Computed values

With RPBE on r²SCAN geometries, we obtain for an Pd atom occupying an Ta site in amorphous TaB2 (averaged over sites) (remark: not checked against measurements; a learned potential made the glass; sites were chosen for an easy hop of the host's atom) a vacancy-mediated migration barrier into an adjacent Ta vacancy of 0.49 eV. Calculations on a Zn atom (bonded to 3 O; to 4 O without the defect; 2.44 Å from the defect) at an O vacancy (charge 0; the missing O was bonded to 2 Ga and 2 Zn; nearest metals Ga at 1.2 Å, Ga at 1.6 Å, Zn at 2.4 Å, Zn at 2.4 Å and Zn at 3.4 Å) in a-GaZnO (Ga:Zn = 1:1) with HSE06 on r²SCAN geometries (remark: such values missed their lab check; a learned potential made the glass) yield a zinc-67 quadrupolar coupling C_Q of 52.2 MHz.